Computed values

| formula | system | theory | remark | result |
|---|---|---|---|---|
| gas-phase reaction Li(NEt2) → LiH + EtN=CHMe | - | ωB97M(2)//PBE0-D3(BJ) | not checked against measurements | 298 K reaction enthalpy 137.2 kJ/mol |
| gas-phase reaction AsH2(tBu) + NH3 → AsH(tBu)(NH2) + H2 | - | ωB97M-V//PBE0-D3(BJ) | not checked against measurements | 298 K reaction enthalpy 37.5 kJ/mol; ΔG_rxn at 298 K and 1 bar 46 kJ/mol; ΔG_rxn at 500 K and 1 bar 52 kJ/mol; ΔG_rxn at 700 K and 1 bar 56 kJ/mol |
| gas-phase reaction HF + cyclo[OSiH2OSiH2OSiH2OSiH2] → HOSiH2OSiH2OSiH2OSiH2F | second reactant: a molecular model of a siloxane ring of four Si; surface modeled: silica | r²SCAN-D4//ωB97X-D3(BJ) | not checked against measurements | ΔH_r(T = 298 K) -44.0 kJ/mol |
| gas-phase reaction Ca(OiPr)2 → CaH(OiPr) + Me2CO | - | ωB97M-V//PBE0-D3(BJ) | not checked against measurements | 298 K reaction enthalpy 204.0 kJ/mol; ΔG_rxn at 298 K and 1 bar 151 kJ/mol; ΔG_rxn at 500 K and 1 bar 113 kJ/mol; ΔG_rxn at 700 K and 1 bar 75 kJ/mol |
| the gas-phase reaction GaH2Br → GaH + HBr | - | PBE0-D3(BJ) | not checked against measurements | 298 K reaction enthalpy 197.4 kJ/mol; molar reaction entropy Δ_rS_m at 298 K and 1 bar 122 J/(mol K) |
| gas-phase reaction Al(N(CH3)2)Cl2 → AlHCl2 + CH3NCH2 | - | ωB97M-V//PBE0-D3(BJ) | not checked against measurements | ΔH_r(T = 298 K) 183.6 kJ/mol |
| gas-phase reaction SiH3OCH(CH3)2 → CH3C(CH3)O + SiH4 | - | rev-vdW-DF2//PBE0-D3(BJ) | not checked against measurements | ΔH_r(T = 298 K) 118.6 kJ/mol |
| gas-phase ligand exchange between WF6 and BH3 to form WHF5 and BH2F | - | PW6B95-D3(BJ)//ωB97X-D3(BJ) | not checked against measurements | ΔH_r(T = 298 K) 17.6 kJ/mol |
| gas-phase reaction BH2Br → BH + HBr | - | ωB97M-V//PBE0-D3(BJ) | not checked against measurements | 298 K reaction enthalpy 428.5 kJ/mol; ΔG_rxn at 298 K and 1 bar 391 kJ/mol; ΔG_rxn at 500 K and 1 bar 366 kJ/mol; ΔG_rxn at 700 K and 1 bar 339 kJ/mol |
| the gas-phase reaction Hhfac → CF3C(OH)CHCO + CF3 | Hhfac: hexafluoroacetylacetone (enol), hfac: hexafluoroacetylacetonate | CCSD(T)//PBE0-D3(BJ) | not checked against measurements | ΔH_r(T = 298 K) 382.3 kJ/mol |
| gas-phase reaction CHICO → CHI + CO | - | r²SCAN-D4//PBE0-D3(BJ) | not checked against measurements; a ground state's spin is unsure | ΔH_r(T = 298 K) 298.6 kJ/mol |
| the gas-phase reaction SiCl3OCH(CH2N(CH3)2)(CH3) → CH3N(CH2)CH3 + SiCl3OCHCH3 | - | RPBE//PBE0-D3(BJ) | not checked against measurements | ΔH_r(T = 298 K) 249.5 kJ/mol |
| gas-phase reaction CH3N(CH3)CH2CHCH2 → HN(CH3)2 + CH2CCH2 | - | r²SCAN+rVV10//PBE0-D3(BJ) | not checked against measurements | ΔH_r(T = 298 K) 114.4 kJ/mol |
| gas-phase reaction cyclo[C(CH2CH3)CH2CH2CH2CH] → cyclo[C(CH2)CH2CH2CH2CH] + CH3 | - | ωB97M(2)//PBE0-D3(BJ) | - | ΔH_r(T = 298 K) 321.0 kJ/mol |
| the gas-phase reaction WF6 → WF5 + F | - | RPBE//PBE0-D3(BJ) | - | ΔH_r(T = 298 K) 495.5 kJ/mol |
| gas-phase reaction Ge(OtBu)4 + NH3 → Ge(NH2)(OtBu)3 + tBuOH | - | PBE0-D3(BJ) | not checked against measurements | 298 K reaction enthalpy 30.1 kJ/mol; molar reaction entropy Δ_rS_m at 298 K and 1 bar 56 J/(mol K) |